Calculated properties

Within PBEsol+D3(BJ), tetragonal Li3Cl2Br [I4/mmm] is found to have a calculated bandgap energy of 5.91 eV. Within DFT (LDA), a neutral Ge vacancy (site 1 of 3) in Sn2Ge3Si7 [P3m1] (36-atom cell) is found to have a near-Fermi-level density of states (DOS, window half-width ≈ 0.4 eV) of 0.181 states/eV per atom. Neutral Ge_{i} in lonsdaleite germanium (relative to the pure elements, supercell of 48 atoms) was studied in DFT (r2SCAN) (remark: doubtful: it includes the strain energy of another functional's geometry), where its defect formation energy equals 3.82 eV. A freestanding sheet of 1T-hafnium(IV) selenide [P-3m1] (2-layer-thick film) was studied in DFT (r2SCAN), where its VBM depth below vacuum equals 5.79 eV. Within DFT (PBEsol), neutral v_{Al} (next to 4 Sb) in monoclinic ordered Ga0.4Al0.6P0.2Sb0.8 [Cm] (periodic cell with 30 atoms) is found to have a calculated E_LUMO − E_HOMO of 0.000 eV. The (11-20) surface of Ge3C [P3m1] (3.6 Å film) was studied in vdW-DF-cx (remark: doubtful: it includes the strain energy of another functional's geometry), where its surface energy γ equals 0.64 J/m2. A (11-20)-oriented surface of hexagonal BeNaAs [P6_3/mmc] (5.7 Å thick) was studied in HSEsol, where its calculated min. direct gap equals 1.959 eV. The (111) surface of Mg3P2 [Pn-3m] (3.5 Å film) was studied in DFT (r2SCAN), where its surface energy γ equals 0.60 J/m2. The (110) surface of bcc Fe [Im-3m] (3.9 Å film) was studied in DFT (LDA) (remark: doubtful: it includes the strain energy of another functional's geometry), where its surface energy γ equals 3.17 J/m2. Measurements on Fe (δ, Im-3m) find a mean surface energy of 2.08 J/m² (solid at melting point). A (11-20)-oriented surface of trigonal GaIn2Sb3 [P3m1] (9.0 Å thick) was studied in RPBE+D3, where its electron affinity equals 3.52 eV. Cu_{Zn} (site 1 of 5) in trigonal Zn5MgS3Se3 [P3m1] (1 of 15 replaced) was studied in DFT (PBEsol), where its lattice parameter along the a axis equals 3.903 Å, its c equals 19.31 Å, its average distance from the dopant site to its 4 nearest neighbors equals 2.349 Å and its relative change in volume per atom equals -0.678 %. A (100)-oriented surface of monoclinic TeSe [C2] (16.7 Å thick) was studied in DFT (PBE) (remark: doubtful: it includes the strain energy of another functional's geometry), where its surface energy γ equals 0.58 J/m2. A (100)-oriented surface of monoclinic ordered In0.4Ga0.6As [C2] (9.2 Å thick) was studied in DFT (PBEsol), where its surface energy γ equals 0.80 J/m2. Within DFT (LDA), the (11-20) surface of MoP [P-6m2] (8.0 Å film) is found to have a work function φ of 4.76 eV. zircon-type hafnium(IV) silicate was studied in DFT (PBEsol) (remark: doubtful), where its me* equals 3.17 m₀. Within DFT (LDA), Sb_{Nb} in hexagonal WNbTe4 [P-6m2] (1 of 4 replaced) is found to have a near-Fermi-level density of states (DOS, window half-width ≈ 0.4 eV) of 0.331 states/eV per atom.